DFT results

We ran rSCAN on ordered Si0.25Ge0.75O2 (P3m1, #156) (remark: doubtful: it includes the strain energy of another functional's geometry) and found that its enthalpy of mixing ΔH_mix from the P63/mmc end members SiO2 and GeO2 is 13.23 meV atom⁻¹.